First-principles data

Compound  Symmetry  Case  Theory  Remark  Result
α-quartz SiO2  P3221  Al on Si's site next to a vacancy of O, charge 0, spin 1/2, about C1 symmetry, nucleus: O with 1 Si at 1.59 Å and 1 Al at 1.67 Å, 3.9 Å from the atom with the most spin  r2SCAN on HSE06 geometries  this charge is never the stable one; in a test radical the isotropic part was over 25% off the all-electron value  ¹⁷O Fermi contact term -14.7 MHz; b(¹⁷O) in A∥ = a + 2b -3.85 MHz
monoclinic hafnia  #14  Cr(Hf), charge -1, spin 3/2, about C1 symmetry, nucleus: O with 1 Cr at 2.09 Å and 3 Hf at 2.13 to 2.24 Å, 2.09 Å from the atom with the most spin  PBEsol on HSE06 geometries  -  ¹⁷O Fermi contact term 2.22 MHz; b(¹⁷O) in A∥ = a + 2b 0.91 MHz; ¹⁷O nuclear quadrupole coupling e²Qq/h -1.90 MHz; ∫(ρ↑ − ρ↓) dV over the atom's Voronoi cell 0.012 electrons
ordered Hf0.5Zr0.5O2  #7  N(O), polar orthorhombic phase, Hf and Zr in alternate (001) planes, charge 0, spin 1/2, on the O site with 2 Hf and 1 Zr at a mean 2.11 Å, about C1 symmetry, nucleus: O with 2 Zr at 2.03 to 2.15 Å and 1 Hf at 2.13 Å, 2.82 Å from the atom with the most spin  DD-PBE0 on HSE06 geometries  this charge is never the stable one  ¹⁷O Fermi contact term -9.12 MHz; b(¹⁷O) in A∥ = a + 2b -4.24 MHz; ¹⁷O nuclear quadrupole coupling e²Qq/h 1.76 MHz; ∫(ρ↑ − ρ↓) dV over the atom's Voronoi cell 0.024 electrons
rutile GeO2  P42/mnm  Cu on Ge's site, charge -1, spin 1, about D2h symmetry, nucleus: O with 3 Ge at 1.87 to 1.91 Å, 4.43 Å from the atom with the most spin, mean of 8 alike  r2SCAN on HSE06 geometries  in a test radical the isotropic part was over 25% off the all-electron value  ¹⁷O Fermi contact term -1.16 MHz; b(¹⁷O) in A∥ = a + 2b -0.82 MHz